crystal	space group	method	remark	ΔH_mix relative to Mg2YAg (F-43m) and Cd2YAg (F-43m) [meV/atom]
MgCd5Y3Ag3 intermetallic	Imm2	DFT-LDA	doubtful: it includes the strain energy of another functional's geometry	0.836